Simulation summary

crystal  case  functional  remark  mean initial-state chemical shift in O 1s binding energy with respect to the same sites in the defect-free host [eV]
amorphous In-Ga-Zn oxide (In:Ga:Zn = 1:4:1)  13 O atoms (those within 4 Å of the defect) at interstitial H (charge -1; as H on metal; nearest metals Zn at 1.6 Å, Ga at 1.8 Å, Ga at 2.4 Å, Ga at 2.8 Å and Ga at 2.9 Å)  r2SCAN  not checked against measurements; a learned potential made the glass; usually not the lowest form at this charge; includes a lasting rearrangement of the glass; without the cell's charged background, about 0.2 eV higher per unit of positive charge  -0.13
amorphous Ga-Zn oxide (Ga:Zn = 1:2)  13 non-hydroxyl O atoms (those within 4 Å of the defect) at interstitial H (charge +1; as a hydroxyl; nearest metals Zn at 2.3 Å, Zn at 2.4 Å, Ga at 2.6 Å, Zn at 2.7 Å and Zn at 3.1 Å)  r2SCAN  not checked against measurements; a learned potential made the glass; includes a lasting rearrangement of the glass; without the cell's charged background, about 0.2 eV higher per unit of positive charge  0.13
amorphous indium gallium zinc oxide with an atomic ratio of In:Ga:Zn = 3:1:2  12 O atoms (those within 4 Å of the defect) at an O vacancy (charge 0; the missing O was bonded to 4 In; nearest metals In at 2.0 Å, In at 2.1 Å, In at 2.2 Å, In at 2.6 Å and Ga at 3.5 Å)  r2SCAN  not checked against measurements; a learned potential made the glass; includes a lasting rearrangement of the glass  0.17
a-GaZnO (Ga:Zn = 1:5)  15 O atoms (those within 4 Å of the defect) at an O vacancy with one H 2.6 Å away (charge -1; as H on metal; the missing O was bonded to 1 Ga and 2 Zn; the metals nearest to the vacant site are Zn at 1.4 Å, Zn at 1.5 Å, Zn at 1.8 Å, Ga at 2.5 Å and Zn at 2.9 Å)  r2SCAN  not checked against measurements; a learned potential made the glass; it may ionize in a larger cell; metals trap two of the electrons, and in HSE06 such forms are almost never as stable as charge +1; without the cell's charged background, about 0.2 eV higher per unit of positive charge  -0.01